H interstitial in an amorphous Ga-Zn mixed oxide (Ga:Zn = 2:1 by moles of metal), simulation cell of 168 atoms, sample ID 5, Fermi level at the conduction band bottom, energies vs. ½H<sub>2</sub> by DD-PBE0 (remark: a learned potential made the glass; not checked against measurements; includes a lasting rearrangement of the glass) => defect formation energy at the lowest-energy site (q = -1, OH beside two trapped electrons) -1.17 eV